DFT results

| formula | space group | functional | result |
|---|---|---|---|
| SnPdPtMg | Pmmm | optB88-vdW | electronic density of states near the Fermi level (within about 0.2 eV) 0.363 states/eV per atom; average Fermi velocity 8.378 10⁵ m/s |
| Co<sub>3</sub>Ni<sub>2</sub>Cu | P4/mmm | DFT (LDA) | electronic density of states near the Fermi level (within about 0.2 eV) 1.183 states/eV per atom; spin polarization near E<sub>F</sub> -71.70 %; largest on-site spin moment 1.612 μB |
| Ir<sub>2</sub>TiSc | Cmmm | optB88-vdW | electronic density of states near the Fermi level (within about 0.2 eV) 0.668 states/eV per atom; average Fermi velocity 4.183 10⁵ m/s |
| Ni<sub>2</sub>RuY<sub>3</sub> | P4/mmm | optB88-vdW | electronic density of states near the Fermi level (within about 0.2 eV) 0.548 states/eV per atom |